Task: estimate the DFT-PBEsol result for C2HgPbTi4 [#187].
Answer: mean atomic volume 14.8 Å³ per atom